{"formula": "Mg₂GeSiO₆", "sg": "#146", "xc": "HSE", "calculated band gap [eV]": 6.75}
{"formula": "Sr₂LaI₇", "sg": "#11", "xc": "HSE", "calculated band gap [eV]": 3.68}
{"formula": "LiGdW₂O₈", "sg": "#13", "xc": "r²SCAN+U", "calculated band gap [eV]": 4.01}
{"formula": "Ti₃Ta₆C₇Br₂", "sg": "#156", "xc": "r²SCAN", "calculated band gap [eV]": 0.00}